| Formula | Case | Theory | Lowest Hirshfeld spin population on one ethoxo ligand | Highest Hirshfeld spin population on one ethoxo ligand |
|---|---|---|---|---|
| gaseous VH(OEt)3 | name: triethoxohydridovanadium | ωB97X-D3(BJ) | 0.00 | 0.05 |